PET-MAD (a learned potential) predicts that the Ru Σ7(0001) twist GB with S_Ru at the loose site has a segregation energy normalized by the number of defects of -1.21 eV, a γGB of 0.657 J/m² and a grain boundary excess volume of 0.389 Å.